PBEsol predicts that MoWAl2N4 [P3m1] has a cell parameter a of 2.977 Å, a lattice parameter c of 23.00 Å, a ρ of 7.333 g/cm^3, an average nearest-neighbor distance ⟨dNN⟩ of 1.898 Å, a shortest Al nearest-neighbour distance of 1.839 Å and a maximum first-shell Al–neighbour separation r_max of 1.888 Å.
PET-OMAD-S (machine-learned potential) predicts that Ca₂AgSn [Amm2] (-2.4% axial strain in the [001] direction) has a mean atomic volume of 27 Å³/atom.
HSE06 predicts that a freestanding sheet of tin monoxide (SnO) has a calculated minimum direct band gap of 3.629 eV.
LAK predicts that HfMoSi₄ [Cmme] (in the WMoSi₄ lattice) (remark: doubtful) has a DOS near EF (about ±0.4 eV) of 0.265 states/eV per atom.